First-principles data

Crystal & Space group & Theory & Result \\
\hline
Co4Cu & P-6m2 & EAM (force field) & second-order elastic constant C$_{44}$ 58.62 GPa; Hill-averaged Poisson ratio 0.330 \\
Na$_{2}$MgCoF$_{6}$ & R3 & DFT (PBEsol) & second-order elastic constant C$_{44}$ 34.69 GPa; maximum zone-centre phonon frequency ω$_{max}$ of the modelled cell 499.7 1/cm; largest local magnetic moment (spin contribution) 2.621 Bohr magnetons; Hill-averaged Poisson ratio 0.316; longitudinal wave velocity of the polycrystalline aggregate 5.862 km s⁻¹; transverse elastic wave velocity in the polycrystal 3.039 km s⁻¹ \\
ordered ZnS$_{0.8}$Se$_{0.2}$ & I$\bar{4}$ & SevenNet-0+D3(BJ) (machine-learned potential) & second-order elastic constant C$_{44}$ 39.81 GPa; maximum zone-centre phonon frequency ω$_{max}$ of the modelled cell 292.5 1/cm; Hill-averaged Poisson ratio 0.329; longitudinal wave velocity of the polycrystalline aggregate 5.040 km s⁻¹; transverse elastic wave velocity in the polycrystal 2.545 km s⁻¹; elastic Debye temperature θ$_{D}$ 312.5 K \\
ZrTiCu & P4/nmm & MACE-MPA-0 (machine-learned potential) & second-order elastic constant C$_{44}$ 52.60 GPa; Hill-averaged Poisson ratio 0.334; longitudinal wave velocity of the polycrystalline aggregate 4.869 km s⁻¹; transverse elastic wave velocity in the polycrystal 2.431 km s⁻¹; elastic Debye temperature θ$_{D}$ 313.1 K \\
Ca4InSb & P4/mmm & PET-MAD-S 1.6 (machine-learned potential) & second-order elastic constant C$_{44}$ 16.73 GPa; Hill-averaged Poisson ratio 0.261; longitudinal wave velocity of the polycrystalline aggregate 4.281 km s⁻¹; transverse elastic wave velocity in the polycrystal 2.434 km s⁻¹; elastic Debye temperature θ$_{D}$ 244.6 K \\
Cd$_{4}$ZnSSe$_{4}$ & R3m & Stillinger-Weber (force field) & second-order elastic constant C$_{44}$ 27.95 GPa; Hill-averaged Poisson ratio 0.265; longitudinal wave velocity of the polycrystalline aggregate 4.274 km s⁻¹; transverse elastic wave velocity in the polycrystal 2.417 km s⁻¹; elastic Debye temperature θ$_{D}$ 270.1 K \\
Mo$_{6}$Cr$_{7}$ & R$\bar{3}$m & SevenNet-0 (machine-learned potential) & second-order elastic constant C$_{44}$ 55.89 GPa; Hill-averaged Poisson ratio 0.405; longitudinal wave velocity of the polycrystalline aggregate 6.088 km s⁻¹; transverse elastic wave velocity in the polycrystal 2.433 km s⁻¹; elastic Debye temperature θ$_{D}$ 342.7 K \\
Co$_{2}$AgCu$_{2}$ & P3m1 & MACE-MPA-0 (machine-learned potential) & second-order elastic constant C$_{44}$ 28.47 GPa; Hill-averaged Poisson ratio 0.347 \\
SrInN & P4/nmm & PET-MAD-S 1.6 (machine-learned potential) & second-order elastic constant C$_{44}$ 44.27 GPa; Hill-averaged Poisson ratio 0.233; longitudinal wave velocity of the polycrystalline aggregate 4.515 km s⁻¹; transverse elastic wave velocity in the polycrystal 2.663 km s⁻¹; elastic Debye temperature θ$_{D}$ 319.0 K \\
PbSn2SSe2 & I4/mmm & PET-OMat-S (machine-learned potential) & second-order elastic constant C$_{44}$ 9.04 GPa; Hill-averaged Poisson ratio 0.308; longitudinal wave velocity of the polycrystalline aggregate 3.437 km s⁻¹; transverse elastic wave velocity in the polycrystal 1.810 km s⁻¹; elastic Debye temperature θ$_{D}$ 199.5 K \\
SnS$_{2}$ & P4$_{2}$/nmc & rVV10 & second-order elastic constant C$_{44}$ 12.76 GPa; Hill-averaged Poisson ratio 0.305 \\
Co$_{3}$PtCu$_{3}$ & R3m & MACE-MPA-0 (machine-learned potential) & second-order elastic constant C$_{44}$ 57.61 GPa; Hill-averaged Poisson ratio 0.309; longitudinal wave velocity of the polycrystalline aggregate 4.919 km s⁻¹; transverse elastic wave velocity in the polycrystal 2.585 km s⁻¹; elastic Debye temperature θ$_{D}$ 372.5 K \\
LaPd$_{2}$SbP & P4/nmm & PET-OMat-S (machine-learned potential) & second-order elastic constant C$_{44}$ 30.43 GPa; Hill-averaged Poisson ratio 0.356; longitudinal wave velocity of the polycrystalline aggregate 4.266 km s⁻¹; transverse elastic wave velocity in the polycrystal 2.017 km s⁻¹; elastic Debye temperature θ$_{D}$ 246.1 K \\
Nb$_{2}$PdSi$_{2}$ & P4/mbm & PET-MAD-S 1.6 (machine-learned potential) & second-order elastic constant C$_{44}$ 113.4 GPa; Hill-averaged Poisson ratio 0.308; longitudinal wave velocity of the polycrystalline aggregate 6.447 km s⁻¹; transverse elastic wave velocity in the polycrystal 3.394 km s⁻¹; elastic Debye temperature θ$_{D}$ 455.9 K \\
Mg$_{2}$CuAl & P4mm & EAM (force field) & second-order elastic constant C$_{44}$ 24.03 GPa; Hill-averaged Poisson ratio 0.351; longitudinal wave velocity of the polycrystalline aggregate 5.252 km s⁻¹; transverse elastic wave velocity in the polycrystal 2.519 km s⁻¹; elastic Debye temperature θ$_{D}$ 319.7 K \\
KNa$_{2}$VO$_{4}$ & I$\bar{4}$2m & PET-OMat-S+D3(BJ) (machine-learned potential) & second-order elastic constant C$_{44}$ 20.99 GPa; Hill-averaged Poisson ratio 0.314; longitudinal wave velocity of the polycrystalline aggregate 5.040 km s⁻¹; transverse elastic wave velocity in the polycrystal 2.626 km s⁻¹; elastic Debye temperature θ$_{D}$ 353.9 K \\